r2SCAN predicts that β-manganese monoboride (0 0 1) (4.1-Å-thick slab) has a magnetic moment per atom of 1.46 μB per atom.

LDA predicts that AlTiPr<sub>2</sub>O<sub>6</sub> [R-3] has a magnetic moment per atom of 0.50 μB per atom.

PBE predicts that FeGa<sub>3</sub>O<sub>6</sub> [R3] has a magnetic moment per atom of 0.50 μB per atom.

r²SCAN+rVV10 gives an isolated sheet of manganic chloride (MnCl<sub>3</sub>) [P3<sub>2</sub>12] (layer number N = 1) (remark: not the ground state) a magnetic moment per atom of 1.00 μB per atom.

r2SCAN gives a thin film exposing the (010) face of calcium diantimonide (CaSb<sub>2</sub>) (around 9 angstroms thick, outermost calcium swapped out for europium) a magnetic moment per atom of 1.13 μB per atom.

PBEsol gives B20 manganese silicide (0 0 1) (4.5-Å-thick slab) a magnetic moment per atom of 1.13 μB per atom.

LDA gives Co<sub>2</sub>Fe [P-3m1] a magnetic moment per atom of 1.93 μB per atom.

PBE gives fcc cobalt metal (1 1 1) (4.0-Å-thick slab) a magnetic moment per atom of 1.65 μB per atom.

PBEsol gives a thin film exposing the (100) face of NiFe<sub>4</sub> (approximately 12 Å thick, {211} in cubic notation, with manganese replacing the outermost iron) a magnetic moment per atom of 1.95 μB per atom.

PBE gives manganese aluminium boride MAB phase (1 0 0) (10.1-Å-thick slab) a magnetic moment per atom of 0.52 μB per atom.

PBEsol predicts that L10 iron platinum (1 1 0) (7.6-Å-thick slab) has a magnetic moment per atom of 1.66 μB per atom.

PBEsol gives Cu<sub>3</sub>Ni<sub>2</sub> (1 0 0) [C2/m] (3.6-Å-thick slab) a magnetic moment per atom of 0.19 μB per atom.

LDA gives Co3Cu [C2/m] a magnetic moment per atom of 1.12 μB per atom.

PBE+rVV10L gives the (001) surface of bcc Fe [Im-3m] (21.3 Å film) a magnetic moment per atom of 2.37 μB per atom.

RPBE predicts that a (100) film of VO2 (about 11 Å thick, with Se for the outermost O) has a magnetic moment per atom of 0.35 μB per atom.

PBEsol gives a thin film exposing the (101) face of Co<sub>2</sub>CaAs<sub>2</sub> (around 11 Å in thickness, indices relative to the ordered structure's axes) a magnetic moment per atom of 0.04 μB per atom.

PBE gives Al<sub>2</sub>CoRh (1 1 0) [P4/mmm] (4.2-Å-thick slab) a magnetic moment per atom of 0.23 μB per atom.

r2SCAN gives Ir<sub>2</sub>Co (0 0 1) [C2/c] (10.8-Å-thick slab) a magnetic moment per atom of 0.69 μB per atom.

WC gives Al<sub>3</sub>NiCoRh [Immm] a magnetic moment per atom of 0.09 μB per atom.

PBE gives CoCrSi2 [P21] a magnetic moment per atom of 0.15 μB per atom.

PBEsol gives Mn<sub>2</sub>CaP<sub>2</sub> (11-20) [P-3m1] (3.7-Å-thick slab) a magnetic moment per atom of 1.26 μB per atom.

PBEsol predicts that TiCsI<sub>3</sub> [Pm-3m] has a magnetic moment per atom of 0.40 μB per atom.

PBEsol predicts that hexagonal vanadium disilicide (0001) (10.5-Å-thick slab) has a magnetic moment per atom of 0.19 μB per atom.

PBEsol gives PdCo<sub>3</sub> (1 0 0) [Imm2] (3.9-Å-thick slab) a magnetic moment per atom of 1.54 μB per atom.

PBE predicts that CoFeB<sub>2</sub> (0 1 0) [Amm2] (8.6-Å-thick slab) has a magnetic moment per atom of 0.40 μB per atom.

optB86b-vdW predicts that L21 AlCo<sub>2</sub>Cr (1 1 0) (8.0-Å-thick slab) (remark: doubtful) has a magnetic moment per atom of 0.37 μB per atom.

RPBE predicts that an isolated sheet of V<sub>2</sub>TiHfO<sub>8</sub> has a magnetic moment per atom of 0.17 μB per atom.

revPBE predicts that Ru<sub>2</sub>BiTiO<sub>6</sub> [R3] has a magnetic moment per atom of 0.07 μB per atom.

BLYP predicts that half-Heusler FeTiSb (1 1 0) (8.3-Å-thick slab) has a magnetic moment per atom of 0.32 μB per atom.

PBEsol gives FeNi [Pmmn] a magnetic moment per atom of 1.56 μB per atom. Measurements on Fe0.5Ni0.5 (alloy, Fm-3m) find a saturation moment per atom of 1.56 μB (single crystal, 300 K, disordered, volume magnetization).

r2SCAN gives a sheet of FeOCl [Pmmn] (2 layers) (remark: not the ground state) a magnetic moment per atom of 1.67 μB per atom.

WC predicts that a thin film exposing the (001) face of AuPd (approximately 12 Å thick, {111} in cubic notation, with nickel replacing the outermost palladium) has a magnetic moment per atom of 0.15 μB per atom.